Calculated properties

At the r2SCAN meta-GGA level, magnesium germanium phosphide (I-42d, tetragonal) shows a formation energy of -0.40 eV per atom.